Cd3SCl4 in P3m1
functional: PBE+D3
magnetization M: 0.00 μ_B/atom

CsBa2LuS4 in No. 65
functional: r2SCAN+rVV10
magnetization M: 0.00 μ_B/atom

HgBr in No. 139
functional: optB86b-vdW
magnetization M: 0.00 μ_B/atom

Li2Te2O5 in P21/c
functional: r2SCAN+rVV10
magnetization M: 0.00 μ_B/atom

Li2PdNbO2 in No. 187
functional: r2SCAN meta-GGA
magnetization M: 0.00 μ_B/atom

BaSiH6 in No. 166
functional: r2SCAN+rVV10
magnetization M: 0.00 μ_B/atom

Ta4FeP in No. 124
functional: r2SCAN meta-GGA
remark: the magnetic order is undecided
magnetization M: 0.00 μ_B/atom

NiAs-type RhBi in No. 194
functional: r2SCAN meta-GGA
magnetization M: 0.00 μ_B/atom

ScTcRu2 in No. 225
functional: r2SCAN meta-GGA
magnetization M: 0.00 μ_B/atom

Ba2CuWO6 in I4/mmm
functional: r2SCAN meta-GGA
magnetization M: 0.00 μ_B/atom

(HF)4(ClF) in No. 4
functional: r2SCAN+D4
magnetization M: 0.00 μ_B/atom

CaBe2Si2 in I4/mmm
functional: GGA-PBEsol
magnetization M: 0.00 μ_B/atom